Simulation summary

When the (11-22) facet of NiAs-type manganese bismuthide is calculated with r²SCAN+rVV10, the specific surface energy is 0.8 J m-2.
We ran HSE06+TS on Zr2TeI2 [P-62c] (scheme: MBD-FI, parts: layers) and found that its HSE06+TS exfoliation energy is 25.0 meV Å⁻².